## bare Ga₂O₃(010) in its β phase, ordered monolayer of the thiol C4H10S (R-SH → RS* + H*, R = butyl, H* on a surface anion)
r2SCAN+rVV10 on rev-vdW-DF2 geometries results
remark: not checked against measurements; the uncoated surface has a lower, rebuilt form; a small difference, which magnifies errors
reaction energy per additional molecule as coverage goes from 1.46 to 2.91 nm⁻² (negative if favourable): -2.3 eV
reaction energy per additional molecule as coverage goes from 2.91 to 4.37 nm⁻² (negative if favourable): -1.6 eV

## hexagonal gallium nitride, iron atom occupying a gallium lattice site paired with the nitrogen self-interstitial, in its lowest form at each charge
DD-r2SCAN results
remark: not checked against measurements
relaxation volume ΔV_rel of the 0 charge state: 10.7 Å³
formation energy sensitivity to equibiaxial tensile strain in the (001) plane for the defect with charge 0, ∂E_form/∂ε: -104 meV/%
minimum ∂E_form/∂ε over orientations, uniaxial tension along [100] with lateral relaxation, charge state 0: -52 meV/%
strain derivative of the defect formation energy for uniaxial stress along [100] (tensile strain positive), charge state 0, maximum over defect orientations: -1 meV/%